{"compound": "indium gallium zinc oxide (InGaZnO4)", "space_group": "P2/m, No. 10", "system": "Hf(In)-F(i) pair, cation-ordered model, 6-fold O-coordinated In site, mean neighbour distance 2.19 Å, spin moment 1 μB at charge +1 and 0 μB at charge 0, higher-energy local minimum at charge 0", "method": "HSE06 + one-dimensional multiphonon theory", "remark": "other routes probably dominate; such values missed their lab check badly, and real capture can be far faster", "σ_p (direct multiphonon, 150 K, q = 0) [cm²]": 4.9e-17, "σ_p (direct multiphonon, 450 K, q = 0) [cm²]": 2.1e-17, "hole trapping coefficient at 300 K via direct multiphonon emission, trap charge state 0 prior to capture [cm³/s]": 2.4e-10, "thermal activation energy of σ_p near 300 K, hole capture by the defect in charge state 0 [eV]": -0.02}